{"compound": "the reaction Al(N(CH3)2)2Cl* → Al(N(CH3)2)2* + Cl* on Al/Rh-terminated RhAl(110)", "method": "harmonic transition-state theory on optB88-vdW//rev-vdW-DF2", "remark": "the same calculation in rev-vdW-DF2 missed its lab check on barriers", "log10 of the forward rate constant in s⁻¹ at 200 °C": 7.8, "log10 of the forward rate constant in s⁻¹ at 300 °C": 8.9, "log10 of the forward rate constant in s⁻¹ at 400 °C": 9.6, "base-10 logarithm of the per-site reverse rate constant in s⁻¹ at 300 °C and unit coverages": 10.9, "common logarithm of the reaction probability per molecule striking the surface from the gas at 300 °C": 0.0}
{"compound": "melt-quenched amorphous InGaZnO4 (quench rate 270 K/ps)", "system": "Zn atom (with a share of the trapped electrons; neighbours O at 2.02, 2.05 and 2.08 Å; nearest metal Ga at 2.53 Å; 1.82 Å from the defect) at an O vacancy (charge 0; the missing O was bonded to 1 In, 1 Ga and 2 Zn; nearest metals Ga at 1.5 Å, Zn at 1.8 Å, In at 2.3 Å, Zn at 2.6 Å and Ga at 3.4 Å)", "method": "HSE06 on r2SCAN geometries", "remark": "such values missed their lab check; a learned potential made the glass; the structure isn't a minimum in HSE06; includes a lasting rearrangement of the glass; the sign means little, as η is near 1", "nuclear quadrupole coupling constant C_Q of ⁶⁷Zn [MHz]": -13.0, "quadrupolar asymmetry parameter η_Q": 0.93}